NiTeO₃ (space group Pnma) was studied in r²SCAN+U, where its density equals 6.63 g/cm³ and its energy relative to competing phases equals 44 meV per atom.
In experiments on LiZnSb (GaGeLi type, P63mc), the density is 5.222 g/cm³. Within DFT-PBE, cubic LiZnSb is found to have a density of 5.14 g/cm³ and a cohesive energy per atom of 2.18 eV per atom.
Within DD-r²SCANH with spin-orbit coupling, Li₂Y₂CdTe₅ (space group P3m1) is found to have a DD-r²SCANH direct–fundamental gap difference E_g,dir − E_g of 0.95 eV.
Within r²SCAN+U+rVV10, Cs3MgMn2Cl9 (space group R3m) is found to have a net magnetic moment μ of 0.0 μ_B/atom.
YbUO₂N (space group Pnma) was studied in DFT-r2SCAN (remark: the magnetic order is undecided), where its net magnetic moment μ equals 0.2 μ_B/atom.
AuXeF7 (space group P1) was studied in r²SCAN+D4, where its lattice energy U_L equals 107.0 kJ mol⁻¹.
Li2GeO3 (space group Cmc21) (ion: Li, by: vacancy, directions: 1) was studied in a learned potential (on structures that it relaxed and DFT didn't), where its lithium vacancy migration energy E_m (machine-learning interatomic potential) equals 0.30 eV.
Cs4Cu3O4 (space group I4/mmm) was studied in r²SCAN+rVV10, where its net magnetic moment μ equals 0.0 μ_B/atom.